First-principles data

- trigonal Te2 Zr1 (P3̄m1), sheet, 1 ML: PBE+D3(BJ) mean distance to the nearest neighbour 2.892 Å, height between the outermost atoms 3.659 Å, lattice constant a 3.880 Å